Cu2MoBr6 (space group C2/m), (010) surface / r2SCAN+rVV10 / surface energy per unit area: 0.30 J m-2
η-Zr4Cu2O / r²SCAN / ρ: 7.31 g/cm^3 / E_hull (compound itself excluded from the hull): -26 meV/atom / cohesive energy (E_coh): 5.75 eV per atom / density of states at the Fermi level: 0.57 per eV per atom
BaCu2Se2 (space group Pnma) / r2SCAN+rVV10 / bulk modulus K: 67 GPa
BeZnSn2As4 (space group I-4) / DD-r2SCANH with spin-orbit coupling / calculated energy band gap: 1.04 eV
BaV8O16 (space group P-1), (011) surface / r2SCAN+U (remark: with the H2O split) / H2O adsorption energy (ΔE_ads) at a cationic metal or metalloid center: -1.07 eV / relative energy of adsorption ΔEad(CO) − ΔEad(H2O) at a surface metal or metalloid ion: 0.55 eV
Y2Ni16Zn (space group R3m) / r²SCAN / elastic shear modulus: 81 GPa / Young's modulus E: 210 GPa
Ru5Rh3 (space group Pmm2) / r²SCAN / average volume per atom: 13.6 Å³/atom
Ni48B15S (space group Cm), spin-restricted / r²SCAN / average volume per atom: 9.3 Å³/atom
La2AgN(021) surface (space group Cmcm) / r²SCAN / workfunction: 2.90 eV
β-ThNi2P2(112) surface / RPBE / ΔE_H (RPBE): -0.322 eV / adsorption energy of CO calculated with the RPBE functional: -1.05 eV / RPBE adsorption energy difference ΔE_H − ΔE_CO: 0.73 eV
Pd(IO3)2 (space group Pbca) / r2SCAN+rVV10 / area-normalized exfoliation energy: 49.5 meV/Å² / non-dispersion part of the exfoliation energy: 28.9 meV/Å²
Heusler Ni2ZrIn / r²SCAN / ρ: 8.72 g/cm^3 / E_hull (compound itself excluded from the hull): 1 meV/atom / cohesive energy (E_coh): 4.79 eV per atom / density of states at the Fermi level: 0.80 per eV per atom
Cu5Sn7 (space group I4mm) / r2SCAN+rVV10 / magnetic moment per atom: 0.00 μB per atom
Mg2Sn2AsP3 (space group C2), C on P's site / r2SCAN+rVV10, against HSE06's band edges / acceptor ionization energy ΔEA from the valence band edge: 0.19 eV / deepest defect transition level, from the nearer of the VBM and CBM: 0.19 eV
HfVAs(101) surface (space group Pnma) / r²SCAN / workfunction: 3.75 eV
Li3CrV2O6 (space group C2/m) / r²SCAN / bulk modulus K: 133 GPa